Relaxed structures from a DFT study of the reaction O-H* + GeBr4 → O-GeBr3* + HBr (first ligand exchange) on hydroxylated monoclinic HfO2(-111), with 2.3 terminal OH and 2.3 bridging OH per nm²

They can include metastable forms, forms that only their symmetry keeps from distorting, and reference structures, such as a clean host or a free molecule. Many lattices were held, and may come from another functional. Learned potentials proposed many of the starting structures, and made any amorphous part.

A slab (4 Br, 1 Ge, 12 H, 36 Hf and 78 O atoms), relaxed in r2SCAN+rVV10 with the first 45 atoms held:
131
Lattice="11.8704 0 0 -4.9449 11.0328 0 0 0 27.5" pbc="T T F"
H 5.751 0.775 6.004
H 0.148 4.439 6
H 6.411 8.122 6.001
O 6.536 0.742 6.556
O 0.933 4.409 6.553
O 7.196 8.091 6.554
H 7.313 2.317 6.789
H 1.708 5.995 6.787
H -3.897 9.674 6.787
O 7.827 3.063 7.194
O 2.221 6.74 7.193
O -3.384 10.418 7.194
O 10.59 0.437 7.717
O 4.985 4.115 7.717
O -0.62 7.793 7.717
O 4.18 0.523 7.891
O -1.425 4.201 7.891
O 4.84 7.878 7.891
O 1.743 1.992 8.309
Hf 9.5 2.307 8.263
O 8.008 5.67 8.308
Hf 3.895 5.984 8.263
O 2.403 9.348 8.307
Hf -1.71 9.662 8.263
Hf 6.26 0.164 8.485
O 8.253 0.694 8.528
Hf 3.756 2.563 8.468
Hf 0.655 3.841 8.484
O 2.648 4.372 8.528
Hf -1.849 6.241 8.467
Hf 6.92 7.519 8.484
O -2.957 8.05 8.527
Hf 4.416 9.918 8.467
Hf 0.508 0.409 8.787
Hf 6.774 4.087 8.787
Hf 1.168 7.764 8.787
O 5.817 2.116 9.188
O 0.213 5.793 9.187
O 6.478 9.47 9.187
O -0.556 2.245 9.378
O 5.71 5.923 9.378
O 0.104 9.6 9.378
O 8.502 3.201 9.728
O 2.897 6.879 9.728
O -2.708 10.556 9.728
O 3.699 2.766 10.435
O -1.905 6.445 10.434
O 4.36 10.122 10.435
O 6.613 0.149 10.784
O 1.006 3.828 10.781
O 7.27 7.508 10.785
O 0.207 0.298 10.938
O 6.471 3.978 10.938
O 0.867 7.653 10.937
Hf 5.492 1.979 11.294
Hf -0.114 5.657 11.293
Hf 6.149 9.336 11.296
Hf -0.269 2.279 11.541
Hf 0.391 9.634 11.54
O 4.224 0.413 11.613
O -1.381 4.092 11.614
Hf 5.994 5.959 11.55
O 4.883 7.768 11.614
O 9.625 1.684 11.677
Hf 8.51 3.497 11.749
O 4.018 5.36 11.675
O -1.589 9.039 11.672
Hf 2.908 7.171 11.753
Hf -2.699 10.85 11.752
Hf 8.363 0.117 11.987
Hf 2.754 3.794 11.982
Hf -2.852 7.474 11.983
O 8.031 5.478 12.347
O 1.769 1.797 12.351
O 2.426 9.15 12.353
O 7.237 1.952 12.5
O 1.631 5.625 12.504
O -3.976 9.305 12.511
O 4.547 3.009 12.839
O -1.056 6.689 12.841
O 5.207 10.356 12.848
O -0.272 2.544 13.57
O 5.978 6.218 13.585
O 0.372 9.887 13.571
O 8.798 3.53 13.912
O 3.197 7.192 13.923
O -2.408 10.884 13.917
O 2.427 3.657 14.08
O -3.178 7.338 14.08
O 3.081 11.021 14.079
Hf 1.467 1.685 14.502
Hf 7.731 5.363 14.497
Hf 2.119 9.037 14.498
O 5.589 1.393 14.728
O -0.01 5.075 14.73
Hf 7.585 1.933 14.791
Hf 4.491 3.21 14.805
Hf 1.984 5.605 14.793
Hf -1.114 6.891 14.805
O 6.249 8.751 14.776
Hf -3.625 9.285 14.794
Hf 5.143 10.569 14.823
O 0.244 0.098 14.979
Hf -1.263 3.478 15.023
O 6.503 3.77 14.994
O 0.9 7.447 15.005
Hf -0.603 10.826 15.033
Hf 4.998 7.149 15.069
O 9.659 1.588 15.389
O 4.053 5.237 15.413
O -1.558 8.928 15.406
O 3.903 9.025 15.527
O 3.26 1.663 15.572
O -2.338 5.341 15.562
O 0.404 2.711 16.096
O 6.724 6.377 16.073
O 1.074 10.072 16.09
H 0.921 3.467 16.492
H 7.232 7.127 16.484
H 1.592 10.829 16.483
O 7.296 1.327 16.717
O 1.692 4.996 16.724
O 7.963 8.691 16.737
H 8.08 1.267 17.271
H 2.491 4.911 17.252
H -3.103 8.643 17.263
Br 5.575 10.905 17.885
Br 4.346 7.242 18.167
Ge 5.286 9.062 19.229
Br 7.267 8.434 20.147
Br 3.839 9.657 20.885

A slab (4 Br, 1 Ge, 12 H, 36 Hf and 78 O atoms), relaxed in r2SCAN+rVV10 with the first 45 atoms held:
131
Lattice="11.8704 0 0 -4.9449 11.0328 0 0 0 27.5" pbc="T T F"
H 5.751 0.775 6.004
H 0.148 4.439 6
H 6.411 8.122 6.001
O 6.536 0.742 6.556
O 0.933 4.409 6.553
O 7.196 8.091 6.554
H 7.313 2.317 6.789
H 1.708 5.995 6.787
H -3.897 9.674 6.787
O 7.827 3.063 7.194
O 2.221 6.74 7.193
O -3.384 10.418 7.194
O 10.59 0.437 7.717
O 4.985 4.115 7.717
O -0.62 7.793 7.717
O 4.18 0.523 7.891
O -1.425 4.201 7.891
O 4.84 7.878 7.891
O 1.743 1.992 8.309
Hf 9.5 2.307 8.263
O 8.008 5.67 8.308
Hf 3.895 5.984 8.263
O 2.403 9.348 8.307
Hf -1.71 9.662 8.263
Hf 6.26 0.164 8.485
O 8.253 0.694 8.528
Hf 3.756 2.563 8.468
Hf 0.655 3.841 8.484
O 2.648 4.372 8.528
Hf -1.849 6.241 8.467
Hf 6.92 7.519 8.484
O -2.957 8.05 8.527
Hf 4.416 9.918 8.467
Hf 0.508 0.409 8.787
Hf 6.774 4.087 8.787
Hf 1.168 7.764 8.787
O 5.817 2.116 9.188
O 0.213 5.793 9.187
O 6.478 9.47 9.187
O -0.556 2.245 9.378
O 5.71 5.923 9.378
O 0.104 9.6 9.378
O 8.502 3.201 9.728
O 2.897 6.879 9.728
O -2.708 10.556 9.728
O 3.702 2.771 10.433
O -1.902 6.452 10.433
O 4.363 10.128 10.439
O 6.617 0.144 10.793
O 1.008 3.831 10.776
O 7.271 7.526 10.794
O 0.208 0.294 10.944
O 6.469 3.978 10.941
O 0.863 7.654 10.937
Hf 5.498 1.981 11.292
Hf -0.111 5.655 11.29
Hf 6.136 9.344 11.305
Hf -0.268 2.282 11.537
Hf 0.39 9.634 11.544
O 4.225 0.414 11.599
O -1.385 4.092 11.588
Hf 5.992 5.971 11.558
O 4.875 7.768 11.591
O 9.632 1.674 11.691
Hf 8.511 3.49 11.743
O 4.025 5.363 11.691
O -1.598 9.042 11.671
Hf -2.692 10.863 11.744
Hf 2.905 7.171 11.759
Hf 8.372 0.105 12.006
Hf 2.755 3.8 11.978
Hf -2.847 7.471 11.976
O 1.776 1.805 12.337
O 8.029 5.483 12.322
O 2.415 9.146 12.36
O 7.241 1.944 12.5
O 1.628 5.628 12.5
O -3.979 9.311 12.545
O 4.543 3.002 12.835
O -1.062 6.68 12.843
O 5.194 10.302 12.883
O -0.255 2.596 13.551
O 6.006 6.297 13.598
O 0.342 9.87 13.58
O 8.806 3.54 13.886
O 3.205 7.183 13.931
O -2.379 10.891 13.896
O 2.434 3.671 14.074
O -3.176 7.352 14.078
O 3.071 11.014 14.092
Hf 1.473 1.71 14.485
Hf 7.75 5.351 14.455
Hf 2.114 9.033 14.5
O 5.581 1.386 14.725
O -0.009 5.089 14.741
Hf -3.629 9.327 14.705
O 0.244 0.12 14.833
Hf 7.585 1.933 14.778
Hf 4.491 3.214 14.8
Hf 1.988 5.611 14.804
Hf -1.117 6.886 14.809
O 6.505 3.756 14.938
Hf 5.131 10.588 14.891
Hf -1.26 3.486 15.018
O 0.887 7.454 15.007
O 6.299 8.77 14.964
Hf -0.6 10.839 15.047
Hf 4.994 7.151 15.129
O 9.65 1.61 15.342
O 4.062 5.239 15.412
O -2.342 5.332 15.545
O -1.639 8.926 15.455
O 3.893 9.002 15.507
O 3.258 1.667 15.565
O 6.744 6.28 16.019
O 0.414 2.715 16.071
O 1.066 10.07 16.09
H 0.929 3.455 16.494
H 1.589 10.824 16.488
O 7.3 1.327 16.7
O 1.702 5.008 16.724
H 7.027 6.178 16.941
O -3.717 9.284 16.982
H -2.863 8.852 17.175
H 8.067 1.253 17.278
H 2.483 4.966 17.285
Br 5.69 10.872 17.686
Br 4.952 7.551 18.186
Ge 6.978 8.87 18.355
Br 8.341 6.868 18.765
Br 7.409 9.772 20.432

A slab (4 Br, 1 Ge, 12 H, 36 Hf and 78 O atoms), relaxed in r2SCAN+rVV10 with the first 45 atoms held:
131
Lattice="11.8704 0 0 -4.9449 11.0328 0 0 0 27.5" pbc="T T F"
H 5.751 0.775 6.004
H 0.148 4.439 6
H 6.411 8.122 6.001
O 6.536 0.742 6.556
O 0.933 4.409 6.553
O 7.196 8.091 6.554
H 7.313 2.317 6.789
H 1.708 5.995 6.787
H -3.897 9.674 6.787
O 7.827 3.063 7.194
O 2.221 6.74 7.193
O -3.384 10.418 7.194
O 10.59 0.437 7.717
O 4.985 4.115 7.717
O -0.62 7.793 7.717
O 4.18 0.523 7.891
O -1.425 4.201 7.891
O 4.84 7.878 7.891
O 1.743 1.992 8.309
Hf 9.5 2.307 8.263
O 8.008 5.67 8.308
Hf 3.895 5.984 8.263
O 2.403 9.348 8.307
Hf -1.71 9.662 8.263
Hf 6.26 0.164 8.485
O 8.253 0.694 8.528
Hf 3.756 2.563 8.468
Hf 0.655 3.841 8.484
O 2.648 4.372 8.528
Hf -1.849 6.241 8.467
Hf 6.92 7.519 8.484
O -2.957 8.05 8.527
Hf 4.416 9.918 8.467
Hf 0.508 0.409 8.787
Hf 6.774 4.087 8.787
Hf 1.168 7.764 8.787
O 5.817 2.116 9.188
O 0.213 5.793 9.187
O 6.478 9.47 9.187
O -0.556 2.245 9.378
O 5.71 5.923 9.378
O 0.104 9.6 9.378
O 8.502 3.201 9.728
O 2.897 6.879 9.728
O -2.708 10.556 9.728
O 3.698 2.765 10.431
O -1.902 6.44 10.433
O 4.358 10.117 10.438
O 6.611 0.144 10.788
O 1.008 3.827 10.78
O 7.27 7.522 10.798
O 0.205 0.289 10.938
O 6.471 3.984 10.945
O 0.863 7.653 10.936
Hf 5.497 1.983 11.288
Hf -0.105 5.651 11.29
Hf 6.136 9.337 11.292
Hf -0.271 2.275 11.538
Hf 0.388 9.629 11.544
O 4.226 0.411 11.607
O -1.377 4.088 11.608
Hf 5.992 5.972 11.598
O 4.878 7.771 11.61
O 9.625 1.676 11.673
Hf 8.51 3.496 11.745
O 4.025 5.365 11.699
O -1.602 9.037 11.669
Hf -2.69 10.861 11.737
Hf 2.911 7.174 11.764
Hf 8.361 0.116 11.989
Hf 2.755 3.798 11.977
Hf -2.845 7.455 11.972
O 1.767 1.792 12.334
O 8.041 5.479 12.337
O 2.413 9.151 12.358
O 7.238 1.954 12.492
O 1.639 5.632 12.497
O -3.987 9.31 12.539
O 4.54 2.998 12.823
O -1.052 6.681 12.832
O 5.21 10.336 12.864
O -0.287 2.522 13.563
O 6.024 6.288 13.628
O 0.331 9.848 13.583
O 8.802 3.529 13.901
O -2.399 10.873 13.896
O 3.198 7.217 13.96
O 8.014 -0.001 14.063
O 2.392 3.633 14.056
O -3.154 7.346 14.079
Hf 1.471 1.699 14.488
Hf 7.728 5.351 14.485
Hf 2.112 9.034 14.505
O 5.592 1.369 14.705
O -0.009 5.061 14.693
Hf -3.653 9.306 14.664
Hf 7.585 1.93 14.783
Hf 4.484 3.208 14.783
Hf 2.003 5.597 14.792
Hf -1.1 6.856 14.798
Hf 5.137 10.597 14.839
O 6.284 8.773 14.928
O 0.253 0.105 14.961
Hf -1.259 3.473 15.022
O 6.508 3.749 14.978
O 0.884 7.441 15.004
Hf -0.596 10.845 15.038
O 4.067 5.18 15.243
Hf 4.959 7.173 15.219
O 9.645 1.59 15.394
O -1.629 8.922 15.496
O 3.896 9.089 15.501
O 3.261 1.653 15.554
O -2.327 5.322 15.56
O 0.419 2.714 16.08
O 6.784 6.333 16.059
O 1.052 10.072 16.096
H 0.946 3.455 16.492
H 1.577 10.815 16.504
O 7.278 1.337 16.714
O 1.713 4.986 16.695
H -2.585 9.003 16.821
O -3.585 9.137 16.928
H 6.719 6.057 16.979
H 8.049 1.335 17.289
H 2.442 5.149 17.309
Br 4.334 7.014 17.815
Br 5.583 10.678 17.995
Ge -4.161 9.956 18.393
Br 2.205 0.656 18.761
Br 7.735 8.473 20.099

A slab (4 Br, 1 Ge, 12 H, 36 Hf and 78 O atoms), relaxed in r2SCAN+rVV10 with the first 45 atoms held:
131
Lattice="11.8704 0 0 -4.9449 11.0328 0 0 0 27.5" pbc="T T F"
H 5.751 0.775 6.004
H 0.148 4.439 6
H 6.411 8.122 6.001
O 6.536 0.742 6.556
O 0.933 4.409 6.553
O 7.196 8.091 6.554
H 7.313 2.317 6.789
H 1.708 5.995 6.787
H -3.897 9.674 6.787
O 7.827 3.063 7.194
O 2.221 6.74 7.193
O -3.384 10.418 7.194
O 10.59 0.437 7.717
O 4.985 4.115 7.717
O -0.62 7.793 7.717
O 4.18 0.523 7.891
O -1.425 4.201 7.891
O 4.84 7.878 7.891
O 1.743 1.992 8.309
Hf 9.5 2.307 8.263
O 8.008 5.67 8.308
Hf 3.895 5.984 8.263
O 2.403 9.348 8.307
Hf -1.71 9.662 8.263
Hf 6.26 0.164 8.485
O 8.253 0.694 8.528
Hf 3.756 2.563 8.468
Hf 0.655 3.841 8.484
O 2.648 4.372 8.528
Hf -1.849 6.241 8.467
Hf 6.92 7.519 8.484
O -2.957 8.05 8.527
Hf 4.416 9.918 8.467
Hf 0.508 0.409 8.787
Hf 6.774 4.087 8.787
Hf 1.168 7.764 8.787
O 5.817 2.116 9.188
O 0.213 5.793 9.187
O 6.478 9.47 9.187
O -0.556 2.245 9.378
O 5.71 5.923 9.378
O 0.104 9.6 9.378
O 8.502 3.201 9.728
O 2.897 6.879 9.728
O -2.708 10.556 9.728
O 3.698 2.769 10.43
O -1.905 6.438 10.434
O 4.359 10.112 10.44
O 6.614 0.147 10.785
O 1.004 3.829 10.78
O 7.268 7.52 10.802
O 0.207 0.288 10.938
O 6.47 3.982 10.942
O 0.862 7.654 10.937
Hf 5.497 1.984 11.288
Hf -0.108 5.652 11.293
Hf 6.138 9.338 11.298
Hf -0.27 2.275 11.541
Hf 0.389 9.634 11.543
O 4.223 0.414 11.591
O -1.375 4.086 11.624
Hf 5.989 5.966 11.595
O 4.881 7.771 11.629
O 9.624 1.676 11.66
Hf 8.511 3.486 11.741
O 4.021 5.366 11.691
O -1.599 9.038 11.676
Hf -2.689 10.866 11.736
Hf 2.907 7.175 11.759
Hf 8.361 0.118 11.993
Hf 2.753 3.797 11.979
Hf -2.844 7.456 11.973
O 1.763 1.8 12.331
O 8.043 5.468 12.333
O 2.416 9.151 12.354
O 7.236 1.955 12.493
O 1.637 5.633 12.494
O -3.973 9.307 12.544
O 4.543 3.003 12.825
O -1.063 6.682 12.836
O 5.224 10.362 12.863
O -0.295 2.487 13.575
O 6.014 6.239 13.63
O 0.357 9.901 13.571
O 8.796 3.518 13.903
O -2.409 10.903 13.886
O 3.186 7.217 13.952
O 8.02 0.004 14.065
O 2.388 3.632 14.058
O -3.192 7.31 14.081
Hf 1.469 1.691 14.498
Hf 7.743 5.332 14.461
Hf 2.099 9.046 14.5
O 5.594 1.379 14.72
O -0.015 5.055 14.69
Hf -3.612 9.293 14.666
Hf 7.581 1.923 14.802
Hf 4.485 3.208 14.786
Hf 1.987 5.594 14.792
Hf -1.116 6.873 14.802
O 6.266 8.735 14.843
Hf 5.151 10.585 14.841
O 0.285 0.061 15.037
Hf -1.259 3.468 15.029
O 6.514 3.765 15.03
O 0.877 7.445 14.988
Hf -0.615 10.835 15.048
O 4.064 5.186 15.249
Hf 4.927 7.184 15.167
O -1.616 8.93 15.344
O 9.651 1.581 15.405
O 3.892 9.091 15.486
O 3.263 1.667 15.551
O -2.333 5.315 15.56
O 0.418 2.715 16.086
O 6.82 6.372 16.126
O 1.045 10.066 16.095
H 0.943 3.456 16.499
H 1.568 10.807 16.509
O 7.285 1.318 16.727
O 1.701 4.999 16.698
H 7.458 7.641 16.673
O 7.998 8.517 16.805
H 6.543 5.844 16.889
H 8.061 1.291 17.294
H 2.427 5.155 17.316
Br 4.355 7.039 17.789
Br 5.675 10.646 18.017
Ge -4.223 9.488 18.233
Br -2.514 10.995 18.278
Br 7.609 8.167 20.064

A slab (4 Br, 1 Ge, 12 H, 36 Hf and 78 O atoms), relaxed in r2SCAN+rVV10 with the first 45 atoms held:
131
Lattice="11.8704 0 0 -4.9449 11.0328 0 0 0 27.5" pbc="T T F"
H 5.751 0.775 6.004
H 0.148 4.439 6
H 6.411 8.122 6.001
O 6.536 0.742 6.556
O 0.933 4.409 6.553
O 7.196 8.091 6.554
H 7.313 2.317 6.789
H 1.708 5.995 6.787
H -3.897 9.674 6.787
O 7.827 3.063 7.194
O 2.221 6.74 7.193
O -3.384 10.418 7.194
O 10.59 0.437 7.717
O 4.985 4.115 7.717
O -0.62 7.793 7.717
O 4.18 0.523 7.891
O -1.425 4.201 7.891
O 4.84 7.878 7.891
O 1.743 1.992 8.309
Hf 9.5 2.307 8.263
O 8.008 5.67 8.308
Hf 3.895 5.984 8.263
O 2.403 9.348 8.307
Hf -1.71 9.662 8.263
Hf 6.26 0.164 8.485
O 8.253 0.694 8.528
Hf 3.756 2.563 8.468
Hf 0.655 3.841 8.484
O 2.648 4.372 8.528
Hf -1.849 6.241 8.467
Hf 6.92 7.519 8.484
O -2.957 8.05 8.527
Hf 4.416 9.918 8.467
Hf 0.508 0.409 8.787
Hf 6.774 4.087 8.787
Hf 1.168 7.764 8.787
O 5.817 2.116 9.188
O 0.213 5.793 9.187
O 6.478 9.47 9.187
O -0.556 2.245 9.378
O 5.71 5.923 9.378
O 0.104 9.6 9.378
O 8.502 3.201 9.728
O 2.897 6.879 9.728
O -2.708 10.556 9.728
O 3.7 2.772 10.43
O -1.905 6.443 10.434
O 4.357 10.106 10.44
O 6.614 0.149 10.783
O 1.005 3.829 10.78
O 7.266 7.513 10.804
O 0.207 0.288 10.939
O 6.47 3.983 10.941
O 0.862 7.656 10.936
Hf 5.496 1.983 11.287
Hf -0.111 5.654 11.292
Hf 6.141 9.339 11.304
Hf -0.267 2.274 11.54
Hf 0.389 9.639 11.542
O 4.22 0.416 11.59
O -1.375 4.085 11.618
Hf 5.988 5.966 11.6
O 4.883 7.769 11.644
O 9.626 1.674 11.654
Hf 8.513 3.477 11.732
O 4.021 5.37 11.693
O -1.594 9.038 11.676
Hf -2.693 10.86 11.743
Hf 2.903 7.178 11.753
Hf 8.362 0.117 11.994
Hf 2.753 3.798 11.977
Hf -2.845 7.466 11.976
O 1.767 1.798 12.331
O 8.05 5.463 12.326
O 2.414 9.154 12.353
O 7.236 1.955 12.493
O 1.636 5.636 12.491
O -3.972 9.302 12.538
O 4.55 3.009 12.824
O -1.065 6.682 12.837
O 5.22 10.366 12.862
O -0.29 2.494 13.572
O 6.027 6.22 13.65
O 0.361 9.924 13.57
O 8.804 3.513 13.89
O 3.18 7.221 13.944
O -2.411 10.898 13.899
O 8.021 0.008 14.066
O 2.392 3.637 14.054
O -3.199 7.3 14.086
Hf 7.776 5.31 14.424
Hf 1.472 1.686 14.494
Hf 2.085 9.057 14.498
O 5.599 1.391 14.733
O -0.011 5.055 14.696
Hf -3.616 9.28 14.712
Hf 7.584 1.924 14.81
Hf 4.491 3.217 14.783
Hf 1.983 5.591 14.791
Hf -1.113 6.877 14.803
O 6.244 8.719 14.81
Hf 5.15 10.584 14.846
O 0.276 0.06 15.015
Hf -1.251 3.462 15.031
O 0.881 7.445 14.981
O 6.529 3.784 15.05
Hf 4.891 7.203 15.132
Hf -0.62 10.842 15.057
O 4.069 5.197 15.247
O -1.582 8.919 15.316
O 9.653 1.586 15.4
O 3.268 1.683 15.537
O 3.876 9.091 15.486
O -2.332 5.306 15.553
O 0.423 2.711 16.084
O 1.046 10.069 16.095
O 6.899 6.391 16.192
H 0.95 3.446 16.503
H 7.364 7.282 16.529
H 1.573 10.806 16.512
O 7.298 1.31 16.731
O 1.712 5 16.699
O 8.004 8.556 16.734
H 6.54 5.937 16.977
H 8.074 1.278 17.298
H 2.443 5.146 17.312
Br 4.419 7.027 17.77
Br 5.727 10.675 17.984
Ge -4.141 9.514 18.137
Br 2.5 0.033 18.219
Br 7.709 8.239 20.011

A slab (4 Br, 1 Ge, 12 H, 36 Hf and 78 O atoms), relaxed in r2SCAN+rVV10 with the first 45 atoms held:
131
Lattice="11.8704 0 0 -4.9449 11.0328 0 0 0 27.5" pbc="T T F"
H 5.751 0.775 6.004
H 0.148 4.439 6
H 6.411 8.122 6.001
O 6.536 0.742 6.556
O 0.933 4.409 6.553
O 7.196 8.091 6.554
H 7.313 2.317 6.789
H 1.708 5.995 6.787
H -3.897 9.674 6.787
O 7.827 3.063 7.194
O 2.221 6.74 7.193
O -3.384 10.418 7.194
O 10.59 0.437 7.717
O 4.985 4.115 7.717
O -0.62 7.793 7.717
O 4.18 0.523 7.891
O -1.425 4.201 7.891
O 4.84 7.878 7.891
O 1.743 1.992 8.309
Hf 9.5 2.307 8.263
O 8.008 5.67 8.308
Hf 3.895 5.984 8.263
O 2.403 9.348 8.307
Hf -1.71 9.662 8.263
Hf 6.26 0.164 8.485
O 8.253 0.694 8.528
Hf 3.756 2.563 8.468
Hf 0.655 3.841 8.484
O 2.648 4.372 8.528
Hf -1.849 6.241 8.467
Hf 6.92 7.519 8.484
O -2.957 8.05 8.527
Hf 4.416 9.918 8.467
Hf 0.508 0.409 8.787
Hf 6.774 4.087 8.787
Hf 1.168 7.764 8.787
O 5.817 2.116 9.188
O 0.213 5.793 9.187
O 6.478 9.47 9.187
O -0.556 2.245 9.378
O 5.71 5.923 9.378
O 0.104 9.6 9.378
O 8.502 3.201 9.728
O 2.897 6.879 9.728
O -2.708 10.556 9.728
O 3.699 2.765 10.432
O -1.906 6.445 10.434
O 4.361 10.119 10.439
O 6.615 0.147 10.786
O 1.004 3.829 10.78
O 7.27 7.514 10.792
O 0.207 0.294 10.939
O 6.471 3.977 10.938
O 0.864 7.655 10.937
Hf 5.495 1.978 11.29
Hf -0.114 5.656 11.293
Hf 6.144 9.339 11.302
Hf -0.27 2.277 11.54
Hf 0.39 9.635 11.546
O 4.223 0.414 11.603
O -1.38 4.09 11.614
Hf 5.993 5.96 11.558
O 4.883 7.769 11.62
O 9.624 1.681 11.671
Hf 8.51 3.492 11.747
O 4.019 5.363 11.676
O -1.592 9.039 11.679
Hf -2.695 10.856 11.746
Hf 2.906 7.174 11.753
Hf 8.365 0.115 11.995
Hf 2.753 3.797 11.975
Hf -2.85 7.467 11.981
O 1.767 1.799 12.341
O 8.031 5.475 12.341
O 2.423 9.149 12.355
O 7.238 1.949 12.502
O 1.632 5.632 12.498
O -3.973 9.306 12.526
O 4.548 3.009 12.826
O -1.064 6.684 12.84
O 5.212 10.361 12.863
O -0.281 2.527 13.569
O 5.982 6.214 13.594
O 0.376 9.907 13.574
O 8.798 3.529 13.906
O 3.198 7.2 13.93
O -2.41 10.893 13.908
O 2.415 3.657 14.062
O -3.195 7.322 14.085
O 3.081 11.016 14.084
Hf 1.467 1.691 14.497
Hf 7.734 5.348 14.488
Hf 2.113 9.042 14.501
O 5.593 1.387 14.732
O -0.011 5.067 14.716
Hf -3.611 9.287 14.738
Hf 7.585 1.928 14.792
Hf 4.492 3.213 14.787
Hf 1.983 5.6 14.788
Hf -1.116 6.885 14.806
O 6.247 8.74 14.772
Hf 5.146 10.572 14.848
O 0.262 0.08 14.996
Hf -1.263 3.473 15.026
O 6.507 3.764 14.999
O 0.896 7.446 14.999
Hf -0.609 10.831 15.05
Hf 4.984 7.155 15.078
O -1.564 8.918 15.335
O 9.652 1.585 15.382
O 4.056 5.219 15.374
O 3.266 1.683 15.539
O 3.896 9.033 15.544
O -2.34 5.33 15.562
O 0.413 2.713 16.083
O 6.72 6.341 16.095
O 1.066 10.068 16.097
H 0.93 3.464 16.489
H 7.234 7.059 16.519
H 1.585 10.82 16.496
O 7.298 1.332 16.724
O 1.682 5.001 16.712
O -3.86 8.734 16.752
H 8.086 1.305 17.275
H 2.457 4.996 17.281
Br 5.717 10.791 18.004
H 5.266 6.03 18.119
Br 4.387 7.156 18.074
Ge -4.111 9.672 18.147
Br 2.494 0.211 18.349
Br 7.706 8.365 20.017

A slab (4 Br, 1 Ge, 12 H, 36 Hf and 78 O atoms), relaxed in r2SCAN+rVV10 with the first 45 atoms held:
131
Lattice="11.8704 0 0 -4.9449 11.0328 0 0 0 27.5" pbc="T T F"
H 5.751 0.775 6.004
H 0.148 4.439 6
H 6.411 8.122 6.001
O 6.536 0.742 6.556
O 0.933 4.409 6.553
O 7.196 8.091 6.554
H 7.313 2.317 6.789
H 1.708 5.995 6.787
H -3.897 9.674 6.787
O 7.827 3.063 7.194
O 2.221 6.74 7.193
O -3.384 10.418 7.194
O 10.59 0.437 7.717
O 4.985 4.115 7.717
O -0.62 7.793 7.717
O 4.18 0.523 7.891
O -1.425 4.201 7.891
O 4.84 7.878 7.891
O 1.743 1.992 8.309
Hf 9.5 2.307 8.263
O 8.008 5.67 8.308
Hf 3.895 5.984 8.263
O 2.403 9.348 8.307
Hf -1.71 9.662 8.263
Hf 6.26 0.164 8.485
O 8.253 0.694 8.528
Hf 3.756 2.563 8.468
Hf 0.655 3.841 8.484
O 2.648 4.372 8.528
Hf -1.849 6.241 8.467
Hf 6.92 7.519 8.484
O -2.957 8.05 8.527
Hf 4.416 9.918 8.467
Hf 0.508 0.409 8.787
Hf 6.774 4.087 8.787
Hf 1.168 7.764 8.787
O 5.817 2.115 9.188
O 0.213 5.793 9.187
O 6.478 9.47 9.187
O -0.555 2.245 9.378
O 5.71 5.923 9.378
O 0.105 9.6 9.378
O 8.502 3.201 9.728
O 2.897 6.879 9.728
O -2.708 10.556 9.728
O 3.699 2.768 10.437
O -1.903 6.443 10.434
O 4.359 10.122 10.435
O 6.609 0.152 10.783
O 1.008 3.829 10.788
O 7.271 7.508 10.783
O 0.206 0.297 10.937
O 6.47 3.976 10.94
O 0.867 7.653 10.937
Hf 5.488 1.982 11.298
Hf -0.112 5.656 11.294
Hf 6.151 9.334 11.293
Hf -0.268 2.278 11.542
Hf 0.391 9.634 11.54
O 4.223 0.412 11.617
O -1.379 4.091 11.618
Hf 5.995 5.958 11.551
O 4.883 7.77 11.611
O 9.623 1.683 11.672
Hf 8.511 3.494 11.749
O 4.019 5.362 11.684
O -1.588 9.039 11.674
Hf 2.909 7.176 11.752
Hf -2.701 10.85 11.752
Hf 8.358 0.119 11.982
Hf 2.758 3.791 11.992
Hf -2.851 7.474 11.981
O 8.036 5.475 12.343
O 2.424 9.155 12.349
O 1.766 1.794 12.352
O 7.235 1.95 12.503
O 1.636 5.63 12.508
O -3.978 9.304 12.508
O -1.055 6.69 12.838
O 5.208 10.364 12.842
O 4.544 3 12.851
O -0.284 2.522 13.573
O 5.99 6.229 13.579
O 0.377 9.89 13.573
O 8.802 3.525 13.912
O 3.196 7.226 13.925
O -2.417 10.878 13.917
O 2.414 3.644 14.086
O -3.176 7.335 14.077
O 3.081 11.019 14.076
Hf 1.462 1.681 14.508
Hf 7.735 5.36 14.488
Hf 2.122 9.046 14.504
O -0.015 5.071 14.719
O 5.59 1.393 14.753
Hf 7.584 1.932 14.794
Hf 4.486 3.213 14.827
Hf 1.984 5.609 14.78
Hf -1.114 6.888 14.803
O 6.244 8.751 14.755
Hf -3.627 9.28 14.796
Hf 5.148 10.576 14.806
O 0.239 0.09 15.012
Hf -1.262 3.471 15.028
O 6.507 3.773 14.984
O 0.899 7.451 15.001
Hf -0.608 10.822 15.032
Hf 4.994 7.154 15.063
O 4.051 5.245 15.339
O 9.655 1.573 15.401
O -1.556 8.926 15.405
O 3.253 1.645 15.577
O -2.34 5.338 15.567
O 3.91 9.047 15.571
O 0.412 2.72 16.091
O 6.715 6.371 16.066
O 1.07 10.072 16.097
H 0.93 3.483 16.476
H 7.225 7.131 16.469
H 1.589 10.827 16.49
O 7.31 1.334 16.727
O 1.689 5.006 16.705
O 7.964 8.655 16.723
H 8.116 1.284 17.25
H 2.478 4.928 17.249
H -3.103 8.61 17.251
Br 4.692 3.369 18.041
Br 4.404 7.202 18.104
Ge 5.427 5.325 19.009
Br 7.689 5.427 19.014
Br 4.687 5.26 21.166
